Simulation summary

GGA-PBEsol gives Al lattice sites left vacant at random in tetragonal Al2 Cu1 (#140) (defect-to-lattice-site ratio 11.9:100, corresponding to 18% of the aluminum positions) (remark: the lattice partly rebuilt itself on relaxing; a cell changed shape, which a film might not allow) a typical distance from Cu to the nearest Cu of 2.44 Å, a typical distance from Cu to the nearest Al of 2.47 Å and a typical distance from Al to the nearest Al of 2.69 Å.

GGA-PBEsol predicts that copper atoms randomly occupying iridium lattice sites in cubic Ir (#225) (N_defects/N_sites = 2.9/100) has a typical distance from Cu to the nearest Cu of 4.47 Å, a typical distance from Cu to the nearest Ir of 2.69 Å and a typical distance from Ir to the nearest Ir of 2.70 Å.